Calculated properties

| formula | system | functional | remark | result |
|---|---|---|---|---|
| α-cristobalite SiO2(101) with 4.9 single silanols per nm² | reaction O-InMe2* + NH3 → O-InMe(NH2)* + CH4 (co-reactant's ligand exchange; following O-H* + InMe3 → O-InMe2* + CH4; the grafted In is bonded to one O and one OH of the surface), 1.63 nm² cell | r²SCAN+rVV10 | - | zero-point correction to the activation barrier (from the adsorbed state) -0.10 eV; zero-point correction to the transition-state energy (relative to the separated reactants) -0.02 eV; zero-point correction to the adsorption energy before reaction 0.09 eV; zero-point correction to the reaction energy (from the separated reactants to the separated products) -0.01 eV |
| otherwise clean Si(001)-(2×1) surface | reaction SiHCl* → Si* + HCl(g) (elimination from an adsorbed fragment; the group's Cl leaves with one of its own H atoms) bridging neighbouring atoms of two dimers in one row (Si and Si), 2.36 nm² cell | r²SCAN+rVV10 | the saddle covers only part of the step | zero-point correction to the activation barrier -0.04 eV |